DFT results

- ordered MgSe0.25Te0.75 (space group Pmm2, no. 25): DFT-PBEsol formation energy from the elements -0.91 eV per atom
- RuNiCo2 (space group R3m, no. 160): DFT-PBE formation energy from the elements 0.13 eV per atom
- PbHgS2 (space group P3m1, no. 156): DFT (LDA) formation energy from the elements -0.29 eV per atom
- wurtzite Si0.5Ge0.5: DFT-PBE formation energy from the elements 0.06 eV per atom
- ErFeIn3Al (space group P-1, no. 2): DFT-PBE formation energy from the elements -0.07 eV per atom
- In3Ga2AlP6 (space group P3m1, no. 156): DFT-PBEsol formation energy from the elements -0.29 eV per atom
- Ga5SbP2As4 (space group R3, no. 146): MACE-MPA-0 (machine-learned potential) formation energy from the elements -0.24 eV per atom
- Tl2La2Sb2O (space group Imm2, no. 44): PBE+D3(BJ) (remark: doubtful: it includes the strain energy of another functional's geometry) formation energy from the elements -1.10 eV per atom
- GeHg2SnO5 (space group P3m1, no. 156): PBE+D3(BJ) formation energy from the elements -0.91 eV per atom
- rock-salt PbSe (space group Fm-3m): DFT-r2SCAN formation energy from the elements -0.68 eV per atom; vs experiment: formation enthalpy -102.9 kJ/mol (298 K)
- α-SnSe: r2SCAN+rVV10 formation energy from the elements -0.48 eV per atom; vs experiment: formation enthalpy -88.6 kJ/mol
- PbZnTe2 (space group R-3m, no. 166): DFT (LDA) formation energy from the elements -0.24 eV per atom
- ordered Ca0.5Sr0.5O (space group P4/mmm, no. 123): MACE-MPA-0 (machine-learned potential) formation energy from the elements -2.93 eV per atom
- CsMo2Se6 (space group Fd-3m, no. 227): DFT-PBE formation energy from the elements -0.28 eV per atom
- RbSn2AsBr2 (space group P-6m2, no. 187): SevenNet-l3i5 (machine-learned potential) formation energy from the elements -0.77 eV per atom
- NbN (space group Fm-3m, no. 225): DFT-PBE formation energy from the elements -0.99 eV per atom; vs experiment: NbN (phase not stated): formation enthalpy -59 kcal/mol (298 K)
- ordered Hf0.8Ti0.2O2 (space group C2/m, no. 12): DFT-r2SCAN (remark: doubtful: it includes the strain energy of another functional's geometry) formation energy from the elements -3.67 eV per atom
- HfGe3O8 (space group Immm): DFT-PBE formation energy from the elements -2.03 eV per atom
- Sn2HfSiO8 (space group C2, no. 5): MACE-MPA-0+D3(BJ) (machine-learned potential) formation energy from the elements -2.32 eV per atom
- PtNiGeSi (space group Pmc21): MACE-MPA-0 (machine-learned potential) formation energy from the elements -0.45 eV per atom
- Hf2Pt2S7Se (space group Cm): DFT-PBEsol formation energy from the elements -0.90 eV per atom
- HfMoN2 (space group P-3m1): DFT-PBE formation energy from the elements -0.85 eV per atom
- Sr2Y2CP2 (space group P-6m2, no. 187): DFT-r2SCAN (remark: doubtful: it includes the strain energy of another functional's geometry) formation energy from the elements -0.70 eV per atom
- InSbPAs (space group Pmm2): DFT-r2SCAN (remark: doubtful: it relaxed to a cell whose proportions differ from the given one's by over 8%) formation energy from the elements -0.03 eV per atom
- HfSi3O8 (space group P2/m, no. 10): MACE-MPA-0 (machine-learned potential) formation energy from the elements -2.90 eV per atom
- CsNaMnH6 (space group F-43m, no. 216): DFT-PBEsol formation energy from the elements -0.03 eV per atom
- Y6PbSn (space group P4/mmm): DFT (LDA) formation energy from the elements -0.45 eV per atom
- RbO4I (space group F-43m, no. 216): DFT-PBEsol (remark: doubtful: it includes the strain energy of another functional's geometry) formation energy from the elements -0.50 eV per atom
- ordered Ga0.75In0.25Sb (space group Cm, no. 8): DFT-PBE formation energy from the elements -0.13 eV per atom
- Cu3SSe2 (space group Cmcm, no. 63): MACE-MPA-0 (machine-learned potential) formation energy from the elements -0.18 eV per atom
- NbTi2VO8 (space group Cm): r2SCAN+rVV10 (remark: doubtful: it includes the strain energy of another functional's geometry) formation energy from the elements -3.06 eV per atom
- ZnSnN2 (space group P-6m2, no. 187): PBE+D3(BJ) formation energy from the elements 0.73 eV per atom